Simulation summary

hcp Ru Σ13 (31-40)[0001] symmetric tilt grain boundary containing O, one solute atom per 0.83 nm² / r²SCAN (remark: not checked against measurements; the host has moments that may be an artifact) / ΔE_seg,FS of an interstitial solute from bulk Ru, no solute repositioning after cleavage (negative if bound): -4.04 eV